Calculated properties

With a learned potential, harmonic, on a structure that the potential relaxed and DFT didn't, we obtain for Cd2GaAsS2 (space group No. 36) a lowest Γ-point optical phonon frequency from a machine-learned potential (negative if imaginary) of 37 cm^-1, a ML-potential frequency of the top Gamma-point phonon excluding the LO shift of 341 cm^-1, a lowest cell-doubling zone-boundary phonon frequency (MLIP, imaginary modes shown as negative) of 24 cm^-1, a largest imaginary phonon frequency from a machine-learning potential (given as negative, 0 if none) of 0 cm^-1, a highest phonon frequency from a machine-learned interatomic potential of 346 cm^-1 and an average phonon frequency from a machine-learning interatomic potential of 182 cm^-1.